First-principles data

ωB97M-V/SMD//B3LYP-D4 with no outer waters run on [VOF3(H2O)]- in aqueous media, distorted trigonal bipyramidal, doublet finished: Wiberg index for the vanadium–fluorine bond = 0.52, WBI for the terminal V–oxo bond = 1.91, WBI for the V–O_water bond = 0.28